Compound & Symmetry & Case & lab value & Method & Remark & Result \\
\hline
K2NaCl3 & P-3m1 & +2.4% biaxial strain in the (0001) plane, other dimensions held & - & DFT-PBE & without LO-TO splitting & ω_max(Γ) 185 cm⁻¹ \\
ScInN2 & No. 166 & +1.5% axial strain in the [0001] direction & - & DFT-PBE & - & V/N 12.4 Å3/atom \\
CSi11 & No. 5 & - & - & HSE06@PBE & - & calculated direct gap E_g,dir 0.968 eV \\
VFe3N & P4/mmm & - & - & DFT-PBE & doubtful & density of states within about 0.2 eV of the Fermi energy 0.921 states/eV per atom; spin polarization around the Fermi energy -37.06 %; maximum site-projected spin moment 2.663 Bohr magnetons \\
MoLi7 & No. 225 & - & - & DFT-PBE & doubtful: it includes the strain energy of another functional's geometry & formation energy 0.36 eV per atom \\
Ta5WC2N4 & No. 8 & - & - & DFT-PBE & - & average distance from the W site to its 3 nearest neighbors 2.018 Å \\
SnSi3O8 & No. 12 & - & - & DFT (LDA) & - & cell parameter a 8.507 Å; b-axis length 5.657 Å; lattice parameter c 4.327 Å; density ρ 5.281 g/cc; mean nearest-neighbour (NN) spacing 1.798 Å; conventional unit cell angle β 91.58 deg \\
Ba2SrHf3O9 & P4/mmm & - & - & PBE+rVV10L & - & calculated E_gap 3.56 eV \\
Ti5Al2C3 & No. 166 & ε_biax = +1.5% in the (0001) plane & - & DFT-r2SCAN & - & perpendicular strain ε_⊥ along the (0001) normal -0.643 % \\
In4PAs2Sb & No. 25 & ε_biax = +2.4% in the (001) plane & - & GFN1-xTB (tight binding) & - & E(ε) − E(0) 4.472 meV atom⁻¹; average in-plane stress (tensile positive) 0.981 GPa \\
InGa2Al2As5 & No. 8 & ε_biax = +2% in the (001) plane & - & DFT-r2SCAN & - & longest center-to-vertex distance in the Ga coordination polyhedron 2.504 Å; perpendicular strain ε_⊥ along the (001) normal -1.490 % \\
CoNi2Cu2 & No. 160 & external pressure of 10 GPa & - & DFT-PBEsol & - & V/N 10.3 Å3/atom \\
Sc2AlN3 & No. 15 & - & - & PET-OMat-S (machine-learned potential) & - & formation energy -1.64 eV per atom \\
GaBN2 & No. 187 & - & - & DFT (LDA) & - & elastic tensor component C13 14.12 GPa; elastic tensor component C33 30.55 GPa; elastic tensor component C44 14.61 GPa; ν_VRH 0.356 \\
NaBiPI & No. 160 & lattice fixed to that of AgBiPI & - & DFT-PBEsol & without LO-TO splitting & ω_max(Γ) 273 cm⁻¹ \\
Fe3Co3Ni4 & P4mm & -2% uniaxial strain along [001] & - & DFT-PBE & - & cell parameter a 2.513 Å; lattice parameter c 17.53 Å; density ρ 8.687 g/cc; mean nearest-neighbour (NN) spacing 2.481 Å; shortest Fe–neighbor distance in the first coordination shell 2.504 Å; longest center-to-vertex distance in the Fe coordination polyhedron 2.525 Å \\
MgGeO2 & No. 8 & - & - & DFT (LDA) & doubtful: it includes the strain energy of another functional's geometry & formation energy -2.03 eV per atom \\
BaAg2S2 & No. 164 & +3% (10-10) biaxial strain, out-of-plane dimension fixed & - & DFT-PBEsol & - & mean nearest-neighbour (NN) spacing 2.749 Å; shortest S–neighbor distance in the first coordination shell 2.647 Å; longest center-to-vertex distance in the S coordination polyhedron 2.678 Å \\
gallium monoarsenide (GaAs) & - & +3% axial strain in the [110] direction & unstrained GaAs (F-43m): band gap 1.42 eV (298 K, direct) & PBEsol0 & - & calculated direct gap E_g,dir 1.255 eV \\
beta-K2Hg3Ge2S8 & - & [001], [010] shear strain component = +1.12% & - & PBE0@PBE & - & calculated direct gap E_g,dir 3.725 eV \\
HfZr3O8 & No. 47 & - & - & r2SCAN+D3(BJ) & - & V/N 12.7 Å3/atom \\
MgPtAs2 & R3m & - & - & DFT-PBE & - & V/N 24.6 Å3/atom \\
CoPt2Ni9 & No. 123 & - & - & PET-OMat-S (machine-learned potential) & - & V/N 11.7 Å3/atom \\
carborundum (SiC) & No. 8 & - & SiC (phase not stated): formation enthalpy -65.3 kJ/mol (298 K) & AM05 & - & formation energy 0.41 eV per atom \\
matlockite-type BaFI & No. 129 & -0.8% axial strain in the [100] direction & - & CHGNet 0.3.0 (machine-learned potential) & - & E(ε) − E(0) 0.165 meV atom⁻¹; σ_uniaxial (tensile > 0) -0.219 GPa \\
Cd4PTe2Br & Pmm2 & - & - & optB88-vdW & doubtful: it includes the strain energy of another functional's geometry & formation energy -0.40 eV per atom \\
LiAuReCl6 & No. 146 & - & - & rev-vdW-DF2 & - & V/N 22.4 Å3/atom \\
Sn2S2SeTe & No. 156 & - & - & PBE+D3(BJ) & - & V/N 25.2 Å3/atom \\
InAuSb2 & P3m1 & on the lattice of InGaSb2 & - & DFT-PBEsol & - & mean nearest-neighbour (NN) spacing 2.695 Å; average distance from the Au site to its 4 nearest neighbors 2.672 Å \\
Cu2NiAg & F-43m & - & - & PET-OMat-S (machine-learned potential) & - & formation energy 0.16 eV per atom \\
GeBiSbTe4 & - & nanosheet & - & DFT-PBEsol & - & calculated direct gap E_g,dir 0.611 eV \\
ScAuGa & No. 186 & ε_biax = -0.8% in the (0001) plane & - & DFT-PBE & - & density of states within about 0.2 eV of the Fermi energy 0.680 states/eV per atom; E(ε) − E(0) 1.682 meV atom⁻¹; average in-plane stress (tensile positive) -1.812 GPa \\